DFT results

Sr2Ca2Sb2Se (I4/mmm), on the lattice of Ba2Ca2Sb2Se; TASK; mean electron mass 0.58 m_e
Au1 Ca2 Cl1 O2 (#166), +2% biaxial strain parallel to (0001); LDA; mean electron mass 0.51 m_e